Calculated properties

Ti2Al5 in C2/m / r²SCAN / calculated bandgap energy 0.00 eV
magnesite (MgCO3) in R-3c, at 10 GPa / HSE / calculated bandgap energy 7.18 eV
Ag2Al2SeS3 in C2 / HSE / calculated bandgap energy 2.90 eV
MgCaSb in I4/mmm / HSE12s / calculated bandgap energy 0.00 eV
TaMoSi in P-62m / GGA-PBEsol / calculated bandgap energy 0.00 eV
BiTi2SbAs2 in Cm / BEEF-vdW / calculated bandgap energy 0.00 eV
SiO2 in P21/c / DD-r2SCANH / calculated bandgap energy 10.46 eV; vs measured: SiO2 (phase not stated): band gap 9.0 eV (indirect)
tellurium disulfide (TeS2) in C2, strained +6.75% in shear between [001] and [010] / HSE06+D3 / calculated bandgap energy 2.09 eV
Ni4CaO8 in R-3m, -1% [0001] uniaxial strain / HSE / calculated bandgap energy 1.62 eV
LiTe2S in Cm / r2SCAN+SOC / calculated bandgap energy 0.00 eV
Sc6CuP2 in P-62m / HSE / calculated bandgap energy 0.00 eV
VHf2S3Te3 in P3m1, lattice parameters set to Hf2NbS3Te3 values / rVV10 / calculated bandgap energy 0.00 eV
chalcopyrite silver gallium sulfide in I-42d, -1.5% [001] uniaxial strain / DD-r2SCANH / calculated bandgap energy 2.66 eV; vs measured: unstrained AgGaS2 (I-42d): band gap 2.62 eV (298 K)
AlGaInYN4 in Pm / HISS / calculated bandgap energy 3.07 eV
Mg2TiCu in I4/mmm / HSE / calculated bandgap energy 0.00 eV
Ru2TiCN2 in Cm, lattice parameters set to TiMo2CN2 values / HSE / calculated bandgap energy 0.00 eV